- Ru2FeAl in R-3m, Mn substituting for Fe, 1 in 8: r2SCAN meta-GGA (remark: doubtful: it includes the strain energy of another functional's geometry) substitution energy -0.45 eV
- Pb₈Mg₂TeS₅Se₄ in Amm2, orthorhombic: GW (G0W0 from r2SCAN) theoretical band gap 1.04 eV
- Hf2Rh2Au in P4/mbm, (100) surface, 3.7 Å film: GGA-PBEsol surface energy 1.97 J/m²
- Ti6Rh7Al16 in Fm-3m, V substituting for Ti, 1 in 6: HSE06 hybrid DFT density of states within about 0.4 eV of the Fermi level 0.311 states/eV per atom
- (110)-oriented AuAgIn surface in I4mm, tetragonal, 10.1 Å film: HSE06 hybrid DFT (remark: doubtful) work function 4.44 eV
- Au5Cu4Ga2 in C2/m, (100) surface, 12.8 Å film: HSE06 hybrid DFT theoretical band gap 0.00 eV
- CoPdNi in P3m1, trigonal, Au_Pd (site 1 of 4), 25% Au: r2SCAN meta-GGA lattice constant a 2.636 Å, mean distance from the doped site to its 12 nearest neighbours 2.705 Å, change in volume per atom 2.345 %
- AgIn₂Po₃At in P1, triclinic, S_At, 1 in 4: r2SCAN+D3(BJ) theoretical widest gap near the Fermi level 0.352 eV, theoretical gap between filled and empty levels 0.000 eV
- CsIBr2 in R-3m, (10-10) surface, 11.1 Å film: r2SCAN+D4+SOC electron affinity 3.82 eV
- eulytine (Bi₄Si₃O₁₂): SevenNet-l3i5 (machine-learned potential) formation energy -2.02 eV per atom
- BiSO₃F in P2₁/m, monoclinic: SevenNet-l3i5 (machine-learned potential) formation energy -1.51 eV per atom
- (101̄0)-oriented Ga₂AlSb₃ surface in P6₃mc, hexagonal, 7.5 Å film: HISS+SOC electron affinity 3.88 eV
- Ta₃MoAs₄P₄ in Cm, monoclinic, Nb_Ta (next to 5 As, 3 P and 3 Ta), 1 in 9: r2SCAN meta-GGA substitution energy -0.16 eV
- MnCoPd₃Ni₃ in P4mm, tetragonal: GGA-PBEsol lattice constant a 3.700 Å, lattice constant c 7.244 Å
- Y₄InSnC₂ in P6̄m2, hexagonal: r2SCAN+rVV10+SOC density of states within about 0.4 eV of the Fermi level 0.454 states/eV per atom
- (001)-oriented CrPd₂Au₆ surface in C2/m, monoclinic, 18.2 Å film: TM (remark: not the ground state) magnetic moment 0.44 μB per atom